Computed values

Compound; System; Theory; Mean bond length ⟨Hf–Ow⟩ [Å]; Average number of solute–outer water hydrogen bonds with the solute as donor; Average number of hydrogen bonds accepted from outer-sphere water molecules
[Hf(H2O)8]⁴⁺ ion in water; square antiprismatic, spin multiplicity 1; B3LYP-D4/C-PCM with 12 explicit outer waters; 2.223; 13.3; 0.0